Calculated properties

* Sc2CF2 [R-3m]: HSE calculated monolayer band gap 1.89 eV
* Cu2HgSnTe4 [I-42m]: r2SCAN+rVV10 V/N 29.7 Å^3/atom